Simulation summary

harmonic transition-state theory on rev-vdW-DF2 run on reaction Ni(CH2CHCH2)(Cp)* + O* → Ni(Cp)* + CH2CHCH2O* on Ni(111) (remark: this method missed its lab check on barriers; the path may rise further; only an estimate, as no saddle converged) finished: log10 of the forward rate constant in s⁻¹ (200 °C, per site at unit coverages) = 7.6, log10 of the forward rate constant in s⁻¹ (300 °C, per site at unit coverages) = 8.3, log10 of the forward rate constant in s⁻¹ (400 °C, per site at unit coverages) = 8.8, log10 of the backward rate constant in s⁻¹ (300 °C, per site at unit coverages) = 2.1
HISS run on alpha-quartz SiO2 in P3221, Hf on Si's site next to interstitial F, net spin 0 μB at charge +1 and 1 μB at charge 0, in a metastable form at charge +1 (remark: the same atoms are lower as another defect; a lower electronic state was found; such values missed their lab check) finished: relaxation energy (charge +1, from the geometry of charge 0) = 2.54 eV, relaxation energy (charge 0, from the geometry of charge +1) = 5.23 eV
DFT (r2SCAN) run on germanium-doped InSb (F-43m) with a dopant concentration of 2.3×10²⁰ atoms/cm³ (1.56% of the antimony replaced), periodic array of neutral dopants, at the undoped r2SCAN+rVV10 lattice, no spin-orbit coupling (remark: not checked against measurements) finished: Fermi level below the valence band edge (undoped host with as many holes in jellium) = 0.127 eV
r²SCAN+rVV10 run on Si0.5Ge0.5(100)-(2×1), with one Cl on each dimer atom, etch step (*Ge)2SiCl2 → the surface without it + SiCl2(g) (SiCl2 leaving; once the site has reacted with 1 HCl), at the Si that starts bonded to Cl at 2.05, Cl at 2.07, Ge at 2.40 and Ge at 2.41 Å, whose 2.41 Å bond breaks, whose 2.40 Å bond breaks, 1.22 nm² cell (remark: includes the strain of a crowded layer; its k-points omit Γ, so the gap may be too wide; one random arrangement of the alloy) finished: calculated gap of the thin slab with its surface states (before the step) = 1.48 eV, calculated gap of the thin slab with its surface states (after the step, with any gaseous product gone) = 0.72 eV
hybrid DFT (HSE06) run on beta-Ga₂O₃, lead dopant on a gallium site, on the Ga site with 6 O neighbours at a mean 2.00 Å, net spin 0 μB at charge +1 and 1 μB at charge 0 (remark: one charge is never the lowest (negative U); the host also self-traps holes; such energies were too low in their lab check) finished: vertical emission energy if radiative (hole capture at charge 0) = 2.17 eV
r²SCAN on HSE06 geometries run on zinc-blende BN, beryllium dopant on a boron site adjacent to a vacant nitrogen site, charge -1, spin 1/2, about Cs symmetry, nucleus: B with 3 N at 1.54 to 1.62 Å, 2.67 Å from the atom with the most spin, mean of 2 alike (remark: in a test radical the isotropic part was over 25% off the all-electron value) finished: isotropic ¹¹B hyperfine coupling a = 80.5 MHz, axial ¹¹B hyperfine coupling b (A∥ = a + 2b) = 7.87 MHz
DD-PBE0 + transition-state theory with r²SCAN prefactors run on an O vacancy in amorphous In-Ga-Zn oxide (In:Ga:Zn = 1:1:2), 162-atom sample no. 4 (remark: a learned potential made the glass; not checked against measurements; corrected for the glass's own relaxation) finished: activation energy of the defect's diffusivity (charge +2, 100 to 400 °C) = 1.18 eV, log10 of the diffusivity's Arrhenius prefactor in cm²/s (charge +2, 100 to 400 °C) = -2.1
DFT (r2SCAN) run on monoclinic HfO₂ in P2₁/c, #14, nitrogen dopant on an oxygen site adjacent to an interstitial lithium atom, charge 0, on the O site with 4 Hf at 2.14 to 2.25 Å, atom: Li with 4 O at 1.82 to 2.15 Å, 1 N at 2.09 Å and 3 Hf at 2.40 to 2.81 Å, part of the defect finished: Bader charge of Li (ground state) = 0.82 e
r²SCAN+rVV10 run on WSSe homobilayer stacked AbA AbA, atomic sequence S-W-Se-Se-W-S from the bottom, under a vertical pressure of 4 GPa, sites lettered from the bottom, anions in capitals (remark: not checked against measurements) finished: energy (enthalpy) relative to AbA BcB stacking = 180.95 meV per unit cell, interlayer spacing between the facing atomic planes = 3.487 Å
DFT (r2SCAN) run on amorphous In-Zn oxide (In:Zn = 2:1), O atom (bonded to 4 In; 3.15 Å from the defect) at an O vacancy holding one H (charge -1; as H on metal; the missing O was bonded to 3 In; nearest metals In at 1.8 Å, In at 2.1 Å, In at 2.7 Å, In at 3.5 Å and In at 3.6 Å) (remark: such values missed their lab check; a learned potential made the glass; it may ionize in a larger cell; metals trap two of the electrons, and in HSE06 such forms are almost never as stable as charge +1) finished: quadrupole coupling C_Q of ¹⁷O = 3.40 MHz, field-gradient asymmetry η = 0.72
DFT (r2SCAN) run on F-43m BP with [Mg_B] = 2.7×10²¹ cm⁻³ (6.25% of B sites), periodic array of neutral dopants, at the undoped r2SCAN lattice, no spin-orbit coupling (remark: not checked against measurements) finished: Fermi level below the valence band edge (undoped host with as many holes in jellium) = 0.550 eV
rev-vdW-DF2 run on BH₂OC(CH₃)(CHC(CH₃)(O))* → acac* + BH₂* on Rh(211), acac: acetylacetonate (remark: this method missed its lab check; a lower, chelated state may have been missed) finished: activation barrier from the adsorbed reactant = 0.86 eV